DFT results

We ran HSE06+SOC on mobile holes (h⁺) in AuSbTe in C2/c, no. 15 and found that its Seebeck coefficient at 900 K (doping 1e+18 per cm³) is -71 μV/K, its Seebeck coefficient at 900 K (doping 1e+19 per cm³) is 5 μV/K, its Seebeck coefficient at 900 K (doping 1e+20 per cm³) is 264 μV/K and its Seebeck coefficient at 900 K (doping 1e+21 per cm³) is 132 μV/K.
We ran r2SCAN+SOC on holes in TeSe3O9 in Cc (remark: The holes are so heavy that they may hop rather than move in bands, which the calculation assumes) and found that its Seebeck coefficient at 300 K (doping 1e+18 per cm³) is 757 μV/K, its Seebeck coefficient at 300 K (doping 1e+19 per cm³) is 559 μV/K, its Seebeck coefficient at 300 K (doping 1e+20 per cm³) is 360 μV/K and its Seebeck coefficient at 300 K (doping 1e+21 per cm³) is 158 μV/K.